Relaxed structures from a DFT study of the etch step *Pd + *F → PdF(g) (the Pd is an adatom, and takes F from the terrace) on Pd(111) with 1.0 F per nm² on its terrace

They can include metastable forms and reference structures, such as a clean host or a free molecule. Learned potentials proposed many of the starting structures, and made any amorphous part.

A slab (FPd65, net moment 26.1 μB), relaxed in r2SCAN+rVV10 with the first 32 atoms held:
66
Lattice="11.0037 0 0 -5.5019 9.5295 0 0 0 22.5" pbc="T T F"
Pd 0 1.589 6
Pd 2.751 1.589 6
Pd 5.503 1.589 6
Pd 8.254 1.589 6
Pd -1.375 3.971 6
Pd 1.375 3.971 6
Pd 4.127 3.971 6
Pd 6.878 3.971 6
Pd -2.751 6.354 6
Pd 0 6.354 6
Pd 2.751 6.354 6
Pd 5.503 6.354 6
Pd -4.127 8.736 6
Pd -1.376 8.736 6
Pd 1.375 8.736 6
Pd 4.127 8.736 6
Pd 1.375 0.794 8.246
Pd 4.127 0.794 8.246
Pd 6.878 0.794 8.246
Pd 9.629 0.794 8.246
Pd 0 3.177 8.246
Pd 2.751 3.177 8.246
Pd 5.503 3.177 8.246
Pd 8.254 3.177 8.246
Pd -1.375 5.559 8.246
Pd 1.375 5.559 8.246
Pd 4.127 5.559 8.246
Pd 6.878 5.559 8.246
Pd -2.751 7.942 8.246
Pd 0 7.942 8.246
Pd 2.751 7.942 8.246
Pd 5.503 7.942 8.246
Pd 5.505 0.001 10.475
Pd -1.376 2.382 10.472
Pd 1.376 2.377 10.47
Pd 4.127 2.388 10.478
Pd 6.88 2.384 10.471
Pd -2.748 4.761 10.477
Pd 0 4.773 10.486
Pd 2.753 4.763 10.472
Pd 5.5 4.762 10.482
Pd -1.369 7.146 10.482
Pd 1.375 7.148 10.474
Pd 4.127 7.149 10.478
Pd 6.878 7.143 10.467
Pd -5.502 9.528 10.464
Pd -2.729 9.519 10.504
Pd 2.733 9.52 10.513
Pd -0.004 1.578 12.729
Pd 2.74 1.6 12.73
Pd 5.504 1.621 12.714
Pd 8.267 1.618 12.731
Pd 1.381 3.899 12.706
Pd -1.376 3.959 12.748
Pd 6.874 3.976 12.731
Pd -2.772 6.349 12.717
Pd -0.034 6.315 12.718
Pd 2.807 6.379 12.706
Pd 5.513 6.356 12.734
Pd -4.142 8.738 12.721
Pd -1.425 8.778 12.744
Pd 4.155 8.75 12.731
Pd 4.117 3.985 12.757
Pd 1.426 8.77 12.751
F -0.007 8.151 14.319
Pd 1.435 5.511 14.692

A slab (FPd65, net moment 26.1 μB), relaxed in r2SCAN+rVV10 with the first 32 atoms held:
66
Lattice="11.0037 0 0 -5.5019 9.5295 0 0 0 22.5" pbc="T T F"
Pd 0 1.589 6
Pd 2.751 1.589 6
Pd 5.503 1.589 6
Pd 8.254 1.589 6
Pd -1.375 3.971 6
Pd 1.375 3.971 6
Pd 4.127 3.971 6
Pd 6.878 3.971 6
Pd -2.751 6.354 6
Pd 0 6.354 6
Pd 2.751 6.354 6
Pd 5.503 6.354 6
Pd -4.127 8.736 6
Pd -1.376 8.736 6
Pd 1.375 8.736 6
Pd 4.127 8.736 6
Pd 1.375 0.794 8.246
Pd 4.127 0.794 8.246
Pd 6.878 0.794 8.246
Pd 9.629 0.794 8.246
Pd 0 3.177 8.246
Pd 2.751 3.177 8.246
Pd 5.503 3.177 8.246
Pd 8.254 3.177 8.246
Pd -1.375 5.559 8.246
Pd 1.375 5.559 8.246
Pd 4.127 5.559 8.246
Pd 6.878 5.559 8.246
Pd -2.751 7.942 8.246
Pd 0 7.942 8.246
Pd 2.751 7.942 8.246
Pd 5.503 7.942 8.246
Pd -0.001 0.003 10.467
Pd 2.753 0.003 10.465
Pd 5.504 0.003 10.472
Pd 8.25 0.002 10.478
Pd -1.375 2.387 10.482
Pd 1.377 2.383 10.478
Pd 4.128 2.404 10.513
Pd 6.879 2.382 10.471
Pd -2.745 4.764 10.477
Pd 0 4.766 10.473
Pd 2.754 4.766 10.473
Pd 5.502 4.764 10.475
Pd 1.38 7.147 10.481
Pd 4.124 7.146 10.482
Pd 6.859 7.137 10.506
Pd -1.379 7.152 10.47
Pd -0.001 1.58 12.735
Pd 2.752 1.563 12.733
Pd 5.52 1.565 12.729
Pd 8.259 1.592 12.732
Pd 1.374 3.913 12.706
Pd 6.907 3.956 12.713
Pd -2.731 6.362 12.731
Pd -0.058 6.387 12.707
Pd 2.739 6.403 12.712
Pd 5.564 6.378 12.746
Pd -1.379 8.747 12.729
Pd 1.369 8.744 12.747
Pd -4.113 8.753 12.725
Pd 4.136 8.76 12.718
Pd 4.135 3.916 12.756
Pd -1.358 3.974 12.756
F 4.375 5.441 14.332
Pd 1.312 5.538 14.693

A slab (FPd65, net moment 26.4 μB), relaxed in r2SCAN+rVV10 with the first 32 atoms held:
66
Lattice="11.0037 0 0 -5.5019 9.5295 0 0 0 22.5" pbc="T T F"
Pd 0 1.589 6
Pd 2.751 1.589 6
Pd 5.503 1.589 6
Pd 8.254 1.589 6
Pd -1.375 3.971 6
Pd 1.375 3.971 6
Pd 4.127 3.971 6
Pd 6.878 3.971 6
Pd -2.751 6.354 6
Pd 0 6.354 6
Pd 2.751 6.354 6
Pd 5.503 6.354 6
Pd -4.127 8.736 6
Pd -1.376 8.736 6
Pd 1.375 8.736 6
Pd 4.127 8.736 6
Pd 1.375 0.794 8.246
Pd 4.127 0.794 8.246
Pd 6.878 0.794 8.246
Pd 9.629 0.794 8.246
Pd 0 3.177 8.246
Pd 2.751 3.177 8.246
Pd 5.503 3.177 8.246
Pd 8.254 3.177 8.246
Pd -1.375 5.559 8.246
Pd 1.375 5.559 8.246
Pd 4.127 5.559 8.246
Pd 6.878 5.559 8.246
Pd -2.751 7.942 8.246
Pd 0 7.942 8.246
Pd 2.751 7.942 8.246
Pd 5.503 7.942 8.246
Pd 0 0 10.467
Pd -1.373 2.38 10.468
Pd 1.375 2.378 10.471
Pd 4.129 2.379 10.475
Pd 6.881 2.382 10.471
Pd -2.748 4.762 10.47
Pd -0.001 4.783 10.508
Pd 2.752 4.761 10.47
Pd 5.508 4.765 10.478
Pd -1.372 7.147 10.475
Pd 1.376 7.149 10.476
Pd 6.876 7.146 10.473
Pd 4.129 7.15 10.475
Pd -2.733 9.522 10.51
Pd 0.003 9.528 10.472
Pd 2.736 9.52 10.507
Pd -0.004 1.577 12.732
Pd 2.739 1.614 12.744
Pd 5.509 1.599 12.716
Pd 8.268 1.605 12.73
Pd -1.394 3.948 12.735
Pd 1.345 3.93 12.72
Pd 4.168 3.952 12.716
Pd 6.886 3.971 12.733
Pd -2.77 6.344 12.712
Pd 0.005 6.285 12.745
Pd 5.498 6.346 12.743
Pd 2.772 6.378 12.703
Pd -4.147 8.735 12.727
Pd 4.154 8.743 12.733
Pd -1.431 8.766 12.736
Pd 1.428 8.772 12.74
F -0.006 7.957 14.252
Pd 2.752 4.753 14.706

A slab (FPd65, net moment 26 μB), relaxed in r2SCAN+rVV10 with the first 32 atoms held:
66
Lattice="11.0037 0 0 -5.5019 9.5295 0 0 0 22.5" pbc="T T F"
Pd 0 1.589 6
Pd 2.751 1.589 6
Pd 5.503 1.589 6
Pd 8.254 1.589 6
Pd -1.375 3.971 6
Pd 1.375 3.971 6
Pd 4.127 3.971 6
Pd 6.878 3.971 6
Pd -2.751 6.354 6
Pd 0 6.354 6
Pd 2.751 6.354 6
Pd 5.503 6.354 6
Pd -4.127 8.736 6
Pd -1.376 8.736 6
Pd 1.375 8.736 6
Pd 4.127 8.736 6
Pd 1.375 0.794 8.246
Pd 4.127 0.794 8.246
Pd 6.878 0.794 8.246
Pd 9.629 0.794 8.246
Pd 0 3.177 8.246
Pd 2.751 3.177 8.246
Pd 5.503 3.177 8.246
Pd 8.254 3.177 8.246
Pd -1.375 5.559 8.246
Pd 1.375 5.559 8.246
Pd 4.127 5.559 8.246
Pd 6.878 5.559 8.246
Pd -2.751 7.942 8.246
Pd 0 7.942 8.246
Pd 2.751 7.942 8.246
Pd 5.503 7.942 8.246
Pd -0.002 0.01 10.47
Pd 2.757 0.01 10.47
Pd 1.378 2.384 10.488
Pd 4.136 2.378 10.478
Pd 6.88 2.382 10.476
Pd 9.623 2.378 10.479
Pd 0.006 4.747 10.474
Pd 2.75 4.746 10.474
Pd -2.748 4.762 10.479
Pd 5.502 4.762 10.479
Pd 1.378 7.149 10.47
Pd -4.125 7.152 10.466
Pd -1.383 7.151 10.464
Pd 4.137 7.151 10.464
Pd 0.019 9.52 10.513
Pd 2.735 9.52 10.515
Pd -0.081 6.357 12.649
Pd 2.838 6.359 12.648
Pd 0.009 1.608 12.737
Pd 2.748 1.608 12.736
Pd 5.504 1.59 12.733
Pd 8.257 1.59 12.735
Pd -1.377 3.966 12.746
Pd 4.135 3.967 12.746
Pd 6.88 3.965 12.732
Pd -2.774 6.356 12.725
Pd 5.531 6.357 12.725
Pd -1.398 8.749 12.726
Pd -4.123 8.753 12.721
Pd 4.156 8.75 12.726
Pd 1.379 3.989 12.809
Pd 1.378 8.709 12.851
Pd 1.379 5.973 14.683
F 1.379 8.062 14.924

A slab (FPd65, net moment 26.2 μB), relaxed in r2SCAN+rVV10 with the first 32 atoms held:
66
Lattice="11.0037 0 0 -5.5019 9.5295 0 0 0 22.5" pbc="T T F"
Pd 0 1.589 6
Pd 2.751 1.589 6
Pd 5.503 1.589 6
Pd 8.254 1.589 6
Pd -1.375 3.971 6
Pd 1.375 3.971 6
Pd 4.127 3.971 6
Pd 6.878 3.971 6
Pd -2.751 6.354 6
Pd 0 6.354 6
Pd 2.751 6.354 6
Pd 5.503 6.354 6
Pd -4.127 8.736 6
Pd -1.376 8.736 6
Pd 1.375 8.736 6
Pd 4.127 8.736 6
Pd 1.375 0.794 8.246
Pd 4.127 0.794 8.246
Pd 6.878 0.794 8.246
Pd 9.629 0.794 8.246
Pd 0 3.177 8.246
Pd 2.751 3.177 8.246
Pd 5.503 3.177 8.246
Pd 8.254 3.177 8.246
Pd -1.375 5.559 8.246
Pd 1.375 5.559 8.246
Pd 4.127 5.559 8.246
Pd 6.878 5.559 8.246
Pd -2.751 7.942 8.246
Pd 0 7.942 8.246
Pd 2.751 7.942 8.246
Pd 5.503 7.942 8.246
Pd 5.499 0.012 10.477
Pd 8.25 0.003 10.473
Pd 1.371 2.37 10.46
Pd 4.122 2.394 10.495
Pd 6.871 2.386 10.477
Pd 9.625 2.385 10.473
Pd -0.013 4.777 10.48
Pd 2.756 4.763 10.469
Pd 5.49 4.764 10.495
Pd 8.242 4.762 10.477
Pd -4.119 7.142 10.474
Pd -1.358 7.137 10.523
Pd 1.358 7.153 10.48
Pd 4.135 7.159 10.46
Pd -5.498 9.528 10.467
Pd -2.743 9.527 10.474
Pd 1.332 3.895 12.645
Pd 2.795 6.429 12.645
Pd -0.018 1.566 12.726
Pd 2.744 1.583 12.738
Pd 5.483 1.608 12.74
Pd 8.235 1.599 12.726
Pd -1.402 3.964 12.727
Pd 6.851 3.978 12.74
Pd -2.76 6.352 12.734
Pd 5.503 6.362 12.738
Pd -4.122 8.733 12.724
Pd -1.379 8.745 12.734
Pd 1.368 8.763 12.727
Pd 4.137 8.762 12.726
Pd 4.095 3.989 12.829
Pd 0.011 6.347 12.845
Pd 2.314 5.018 14.686
F 0.513 6.057 14.939

A slab (FPd65, net moment 25.3 μB), relaxed in r2SCAN+rVV10 with the first 32 atoms held:
66
Lattice="11.0037 0 0 -5.5019 9.5295 0 0 0 22.5" pbc="T T F"
Pd 0 1.589 6
Pd 2.751 1.589 6
Pd 5.503 1.589 6
Pd 8.254 1.589 6
Pd -1.375 3.971 6
Pd 1.375 3.971 6
Pd 4.127 3.971 6
Pd 6.878 3.971 6
Pd -2.751 6.354 6
Pd 0 6.354 6
Pd 2.751 6.354 6
Pd 5.503 6.354 6
Pd -4.127 8.736 6
Pd -1.376 8.736 6
Pd 1.375 8.736 6
Pd 4.127 8.736 6
Pd 1.375 0.794 8.246
Pd 4.127 0.794 8.246
Pd 6.878 0.794 8.246
Pd 9.629 0.794 8.246
Pd 0 3.177 8.246
Pd 2.751 3.177 8.246
Pd 5.503 3.177 8.246
Pd 8.254 3.177 8.246
Pd -1.375 5.559 8.246
Pd 1.375 5.559 8.246
Pd 4.127 5.559 8.246
Pd 6.878 5.559 8.246
Pd -2.751 7.942 8.246
Pd 0 7.942 8.246
Pd 2.751 7.942 8.246
Pd 5.503 7.942 8.246
Pd 0 0.002 10.472
Pd 2.757 0.003 10.472
Pd 5.508 0.002 10.481
Pd 8.252 0.001 10.481
Pd -1.375 2.386 10.48
Pd 1.378 2.378 10.472
Pd 4.131 2.387 10.48
Pd 6.88 2.385 10.475
Pd -2.747 4.764 10.48
Pd 0.003 4.761 10.476
Pd 2.752 4.76 10.475
Pd 5.502 4.764 10.48
Pd -4.124 7.147 10.471
Pd -1.371 7.147 10.484
Pd 1.378 7.149 10.474
Pd 4.127 7.147 10.483
Pd 0.004 1.596 12.731
Pd 2.752 1.597 12.731
Pd 5.506 1.595 12.73
Pd 8.255 1.594 12.73
Pd -1.372 3.976 12.749
Pd 1.378 3.958 12.742
Pd 4.128 3.977 12.75
Pd 6.88 3.972 12.732
Pd -2.762 6.361 12.731
Pd -0.044 6.381 12.718
Pd 2.804 6.383 12.714
Pd 5.52 6.361 12.732
Pd -4.122 8.746 12.723
Pd 1.379 8.737 12.749
Pd -1.382 8.751 12.732
Pd 4.141 8.752 12.732
Pd 1.386 5.623 14.679
F 1.391 6.651 16.288
